When a free-standing (001) film of 8 cation layers cut from tetragonal (P42/nmc) HfO2 (indexed on a 3.6 × 3.6 × 5.2 Å cell, with 2 × (O replaced by 2 F) on each face per 25 Å² cell) is calculated with r2SCAN on r2SCAN+rVV10 geometries (remark: not checked against measurements; the film left that phase as it relaxed, and what it became depends on the search), the surface excess energy per unit area, averaged over the top and bottom surfaces and referenced to the crystal and free HF and H<sub>2</sub>O at 0 K is -1.395 J/m², the relative energy (references: monoclinic P21/c bulk, free HF and free H<sub>2</sub>O, 0 K) is -129.2 meV per cation, the reaction energy ΔE<sub>r</sub> of the pristine film with HF, releasing H<sub>2</sub>O, per O replaced by 2 F (negative if favourable) is -2.286 eV and the size of the vacuum-level shift from one face to the other is 0.00 eV.